First-principles data

Y2Si2O7 in non-crystalline form, reaction Y-O + H2O → Y-OH + H-O of one molecule with one Y-O bond, at one 2.19 Å bond picked as typical, with the attacked Y bonded to 7 O, and the leaving O to 1 Si and 2 Y at angles of 108° and 141° to the bond, at the transition state | r2SCAN+rVV10 (remark: a learned potential made the glass; other bonds change too; the attacked bond doesn't fully break) | Bader charge on the attacked Y atom: 2.28 e | Bader effective charge of the departing O atom: -1.52 e | Bader charge on the O atom of the molecule: -1.33 e | Bader effective charge of the H atom that undergoes transfer: 0.66 e